DFT results

Calculations on single Li atom on a freestanding h-BN sheet, one layer thick, with one B atom removed (adsorption site, 71-atom periodic sheet) with HSE06+rVV10 on r²SCAN+rVV10 geometries yield an ε_HOMO relative to E_vac on the atom's side of -6.10 eV and an E_LUMO vs. vacuum level on the side with the atom of -3.83 eV.

Calculations on Y adatom on free-standing 1H-MoSe2 monolayer with a Mo monovacancy (adsorption site, 80-atom periodic sheet) with HSE06+rVV10 on r²SCAN+rVV10 geometries yield an ε_HOMO relative to E_vac on the atom's side of -4.75 eV and an E_LUMO vs. vacuum level on the side with the atom of -3.96 eV.

Calculations on one Cu atom on free-standing monolayer 1T-SnS2 with one S vacancy in the upper face (where it lands from above, in a periodic sheet of 47 atoms) with r²SCAN+rVV10 yield an ε_HOMO relative to E_vac on the atom's side of -5.76 eV and an E_LUMO vs. vacuum level on the side with the atom of -5.44 eV.

With HSE06+rVV10 on r²SCAN+rVV10 geometries, we obtain for one Co atom on free-standing monolayer h-BN with a 21.8° tilt boundary of pentagons and heptagons, with N-N bonds (where it lands from above, in a periodic sheet of 96 atoms) (remark: the cell has a second, opposite boundary) an ε_HOMO relative to E_vac on the atom's side of -3.91 eV and an E_LUMO vs. vacuum level on the side with the atom of -2.05 eV.

Calculations on single Ir atom on suspended monolayer h-BN with a six-atom nanopore (one ring missing), 6 rim atoms each saturated by one H (adsorption site, 72-atom periodic sheet) with HSE06+rVV10 on r²SCAN+rVV10 geometries yield an ε_HOMO relative to E_vac on the atom's side of -4.96 eV and an E_LUMO vs. vacuum level on the side with the atom of -3.32 eV.

With HSE06+rVV10 on r²SCAN+rVV10 geometries, we obtain for one Rh atom on free-standing pristine monolayer 1T-PtSe2 (where it lands, in a periodic sheet of 48 atoms) an ε_HOMO relative to E_vac on the atom's side of -5.01 eV and an E_LUMO vs. vacuum level on the side with the atom of -4.31 eV.

Calculations on one Sn atom on defect-free freestanding single-layer InSe (adsorption site, 64-atom periodic sheet) with r²SCAN+rVV10 yield an ε_HOMO relative to E_vac on the atom's side of -5.03 eV and an E_LUMO vs. vacuum level on the side with the atom of -3.88 eV.

With HSE06+rVV10 on r²SCAN+rVV10 geometries, we obtain for an Mo adatom on a free-standing 1H-MoS2 monolayer with a single top-side S vacancy, biaxially stretched by 6% (deposited from above, final relaxed position, 80 atoms in the periodic sheet) an ε_HOMO relative to E_vac on the atom's side of -5.91 eV and an E_LUMO vs. vacuum level on the side with the atom of -5.29 eV.

With r²SCAN+rVV10, we obtain for single K atom on a freestanding h-BN sheet, one layer thick, with one B atom removed (adsorption site, 71-atom periodic sheet) an ε_HOMO relative to E_vac on the atom's side of -4.98 eV and an E_LUMO vs. vacuum level on the side with the atom of -2.98 eV.

Calculations on Pt on free-standing pristine 1L h-BN under +4% biaxial strain (tensile) (adsorption site, 72-atom periodic sheet) with HSE06+rVV10 on r²SCAN+rVV10 geometries yield an ε_HOMO relative to E_vac on the atom's side of -5.97 eV and an E_LUMO vs. vacuum level on the side with the atom of -2.96 eV.

With r²SCAN+rVV10, we obtain for one Mo atom on free-standing monolayer h-BN with a six-atom hole (one ring) whose 6 rim atoms each carry one H (where it lands, in a periodic sheet of 72 atoms) an ε_HOMO relative to E_vac on the atom's side of -4.51 eV and an E_LUMO vs. vacuum level on the side with the atom of -1.87 eV.

With r²SCAN+rVV10, we obtain for one Sb atom on free-standing monolayer 1H-WSe2 with a vacancy of one W and three of its Se neighbours (cut from the upper face) (where it lands from above, in a periodic sheet of 77 atoms) an ε_HOMO relative to E_vac on the atom's side of -4.97 eV and an E_LUMO vs. vacuum level on the side with the atom of -4.58 eV.

With HSE06+rVV10 on r²SCAN+rVV10 geometries, we obtain for Pd adatom on a free-standing 1H-MoTe2 monolayer containing a single top-layer Te vacancy (deposited from above, final relaxed position, 62 atoms in the periodic sheet) an ε_HOMO relative to E_vac on the atom's side of -5.28 eV and an E_LUMO vs. vacuum level on the side with the atom of -3.94 eV.

With r²SCAN+rVV10, we obtain for single Na atom on freestanding monolayer 1H-WSe2 with one W and its six coordinating Se atoms removed (adsorption site, 74-atom periodic sheet) an ε_HOMO relative to E_vac on the atom's side of -5.12 eV and an E_LUMO vs. vacuum level on the side with the atom of -4.93 eV.

Calculations on 1T-HfS2 monolayer, free-standing, with one top-side S point vacancy and one Ga atom (deposited from above, final relaxed position, 47 atoms in the periodic sheet) with HSE06+rVV10 on r²SCAN+rVV10 geometries (remark: the spin state depends on the k-mesh) yield an ε_HOMO relative to E_vac on the atom's side of -5.08 eV and an E_LUMO vs. vacuum level on the side with the atom of -4.82 eV.

Calculations on single V atom on freestanding pristine monolayer 1T-PtS2 (adsorption site, 48-atom periodic sheet) with HSE06+rVV10 on r²SCAN+rVV10 geometries yield an ε_HOMO relative to E_vac on the atom's side of -6.33 eV and an E_LUMO vs. vacuum level on the side with the atom of -5.12 eV.

With r²SCAN+rVV10, we obtain for Ag adatom on a free-standing 1H-MoS2 monolayer containing a single top-layer S vacancy (deposited from above, final relaxed position, 80 atoms in the periodic sheet) an ε_HOMO relative to E_vac on the atom's side of -5.04 eV and an E_LUMO vs. vacuum level on the side with the atom of -4.67 eV.

With HSE06+rVV10 on r²SCAN+rVV10 geometries, we obtain for one Co atom on free-standing monolayer 1T-PtSe2 with two Se vacancies, one in each face and as close as they can be (where it lands, in a periodic sheet of 46 atoms) an ε_HOMO relative to E_vac on the atom's side of -5.48 eV and an E_LUMO vs. vacuum level on the side with the atom of -4.54 eV.

With r²SCAN+rVV10, we obtain for single Rh atom on freestanding pristine monolayer 1T-PtS2 (adsorption site, 48-atom periodic sheet) an ε_HOMO relative to E_vac on the atom's side of -5.12 eV and an E_LUMO vs. vacuum level on the side with the atom of -4.87 eV.

With HSE06+rVV10 on r²SCAN+rVV10 geometries, we obtain for an Pt adatom on a free-standing 1H-MoS2 monolayer with a single top-side S vacancy, biaxially stretched by 2% (deposited from above, final relaxed position, 80 atoms in the periodic sheet) an ε_HOMO relative to E_vac on the atom's side of -6.18 eV and an E_LUMO vs. vacuum level on the side with the atom of -4.57 eV.

Calculations on isolated Re atom on a suspended pristine 1H-MoS2 monolayer (adsorption site, 81-atom periodic sheet) with HSE06+rVV10 on r²SCAN+rVV10 geometries yield an ε_HOMO relative to E_vac on the atom's side of -5.43 eV and an E_LUMO vs. vacuum level on the side with the atom of -4.28 eV.

Calculations on single Fe atom on freestanding monolayer 1H-WS2 with one W and its six coordinating S atoms removed (adsorption site, 74-atom periodic sheet) with r²SCAN+rVV10 yield an ε_HOMO relative to E_vac on the atom's side of -5.74 eV and an E_LUMO vs. vacuum level on the side with the atom of -5.58 eV.

With HSE06+rVV10 on r²SCAN+rVV10 geometries, we obtain for single Co atom on freestanding 1H-phase WS2 monolayer with two S vacancies on opposite faces at nearest sites (adsorption site, 79-atom periodic sheet) an ε_HOMO relative to E_vac on the atom's side of -5.60 eV and an E_LUMO vs. vacuum level on the side with the atom of -4.14 eV.

Calculations on single Mo atom on freestanding 1H-WS2 monolayer with two adjacent S vacancies in the top S layer (deposited from above, final relaxed position, 79 atoms in the periodic sheet) with r²SCAN+rVV10 yield an ε_HOMO relative to E_vac on the atom's side of -5.19 eV and an E_LUMO vs. vacuum level on the side with the atom of -4.50 eV.